Computed values

[PBEsol] CaBi2S4 (Cmcm): shear modulus (VRH average) = 25.07 GPa, E_VRH = 66.33 GPa, Poisson's ratio (Hill) = 0.323, longitudinal wave speed c_L in a polycrystal = 4.114 km/s, transverse acoustic velocity v_T in polycrystalline form = 2.104 km/s
[PBEsol] ZrWGe (P6̄2m, No. 189): mean density of states in a window of roughly ±0.2 eV centred on E_F = 1.047 states/eV per atom, shear modulus (VRH average) = 82.81 GPa, E_VRH = 217.2 GPa, elastic stiffness constant C11 = 298.6 GPa, elastic stiffness constant C12 = 147.8 GPa, elastic stiffness constant C13 = 152.0 GPa